Calculated properties

Compound & Space group & Case & Method & Energy cost of H$_{2}$ loss [eV per molecule] & Relative mass loss Δm/m$_{0}$ for the first H$_{2}$ release step [%] \\
\hline
PdCaH$_{2}$ & P4/mmm & species: H2 & DFT (r2SCAN) & 0.80 & 0.68 \\